Simulation summary

LiBeAlO3 (R3m)
functional: AFQMC on cohesion (against r2SCAN)
cohesive energy correction ΔE_coh from AFQMC: -0.03 eV per atom

Y2ScZrO5N (P-6m2)
functional: AFQMC on cohesion (against r2SCAN)
cohesive energy correction ΔE_coh from AFQMC: -0.01 eV per atom

Sn3S4 (C2/m)
functional: AFQMC on cohesion (against r2SCAN+rVV10)
cohesive energy correction ΔE_coh from AFQMC: -0.04 eV per atom

B5O3N3 (Cc)
functional: AFQMC on cohesion (against r2SCAN)
cohesive energy correction ΔE_coh from AFQMC: -0.09 eV per atom

ordered Na0.5Li0.5O (Cmme)
functional: AFQMC on cohesion (against r2SCAN)
cohesive energy correction ΔE_coh from AFQMC: 0.02 eV per atom

monoclinic yttrium orthoniobate
functional: AFQMC on cohesion (against r2SCAN)
cohesive energy correction ΔE_coh from AFQMC: 0.09 eV per atom

LiGeBO3 (Cc)
functional: AFQMC on cohesion (against r2SCAN)
cohesive energy correction ΔE_coh from AFQMC: -0.01 eV per atom

Mg3GaN3 (Cc)
functional: AFQMC on cohesion (against r2SCAN)
cohesive energy correction ΔE_coh from AFQMC: -0.01 eV per atom

Rb2BaTe2O8 (R-3m)
functional: AFQMC on cohesion (against r2SCAN)
cohesive energy correction ΔE_coh from AFQMC: -0.02 eV per atom

cubic tripotassium hexafluoroaluminate
functional: AFQMC on cohesion (against r2SCAN)
cohesive energy correction ΔE_coh from AFQMC: 0.02 eV per atom

Li4MoO5 (P-1)
functional: AFQMC on cohesion (against r2SCAN)
cohesive energy correction ΔE_coh from AFQMC: 0.02 eV per atom

GeSi (Pmma)
functional: AFQMC on cohesion (against r2SCAN+rVV10)
cohesive energy correction ΔE_coh from AFQMC: -0.03 eV per atom

magnesite (MgCO3) (R-3c)
functional: AFQMC on cohesion (against r2SCAN)
cohesive energy correction ΔE_coh from AFQMC: -0.07 eV per atom

KAuSe2 (P4/mbm)
functional: AFQMC on cohesion (against r2SCAN+rVV10)
cohesive energy correction ΔE_coh from AFQMC: -0.18 eV per atom

ScAl(BO3)2 (R-3)
functional: AFQMC on cohesion (against r2SCAN)
cohesive energy correction ΔE_coh from AFQMC: -0.04 eV per atom

ZnMo2O7 (R-3)
functional: AFQMC on cohesion (against r2SCAN)
cohesive energy correction ΔE_coh from AFQMC: -0.05 eV per atom

lithium aluminum ditelluride (I-42d)
functional: AFQMC on cohesion (against r2SCAN+rVV10)
cohesive energy correction ΔE_coh from AFQMC: -0.04 eV per atom

AgGaTeI2 (Cm)
functional: AFQMC on cohesion (against r2SCAN+rVV10)
cohesive energy correction ΔE_coh from AFQMC: -0.07 eV per atom

Al2GeS (I-42d)
functional: AFQMC on cohesion (against r2SCAN)
cohesive energy correction ΔE_coh from AFQMC: 0.07 eV per atom

LiYTeSe (R3m)
functional: AFQMC on cohesion (against r2SCAN+rVV10)
cohesive energy correction ΔE_coh from AFQMC: -0.02 eV per atom

MgAl2TeSe3 (P1)
functional: AFQMC on cohesion (against r2SCAN+rVV10)
cohesive energy correction ΔE_coh from AFQMC: -0.08 eV per atom

BaCa2(AsO4)2 (R-3)
functional: AFQMC on cohesion (against r2SCAN)
cohesive energy correction ΔE_coh from AFQMC: -0.02 eV per atom

LiNbO3-type zinc metagermanate
functional: AFQMC on cohesion (against r2SCAN)
cohesive energy correction ΔE_coh from AFQMC: 0.01 eV per atom

SrZn2N2 (P-3m1)
functional: AFQMC on cohesion (against r2SCAN)
cohesive energy correction ΔE_coh from AFQMC: -0.04 eV per atom

BaSr2O3 (P-3m1)
functional: AFQMC on cohesion (against r2SCAN)
cohesive energy correction ΔE_coh from AFQMC: -0.10 eV per atom

ZnGaON (Pmc2_1)
functional: AFQMC on cohesion (against r2SCAN)
cohesive energy correction ΔE_coh from AFQMC: 0.05 eV per atom

Al2ZrO5 (Cmcm)
functional: AFQMC on cohesion (against r2SCAN)
cohesive energy correction ΔE_coh from AFQMC: 0.01 eV per atom

MoAgAsS (R3m)
functional: AFQMC on cohesion (against r2SCAN+rVV10)
cohesive energy correction ΔE_coh from AFQMC: 0.13 eV per atom

LiBe4P3 (Cmcm)
functional: AFQMC on cohesion (against r2SCAN)
cohesive energy correction ΔE_coh from AFQMC: -0.09 eV per atom

YCuTeS (P3m1)
functional: AFQMC on cohesion (against r2SCAN+rVV10)
cohesive energy correction ΔE_coh from AFQMC: -0.14 eV per atom

RaTe3 (P-42_1m)
functional: AFQMC on cohesion (against r2SCAN+rVV10)
cohesive energy correction ΔE_coh from AFQMC: -0.14 eV per atom

magnesium carbodiimide (R-3m)
functional: AFQMC on cohesion (against r2SCAN)
cohesive energy correction ΔE_coh from AFQMC: -0.08 eV per atom